Computed values

With HSE06, we obtain for KZn2BS3Cl2 in R32 a calculated smallest direct gap of 4.317 eV.